Simulation summary

Calculations on MoFe2Co2 in P-1 with r²SCAN+rVV10 (remark: doubtful: it includes the strain energy of another functional's geometry) yield a ΔH_mix relative to MoFe4 (I4/m) and MoCo4 (I4/m) of -42.38 meV atom⁻¹.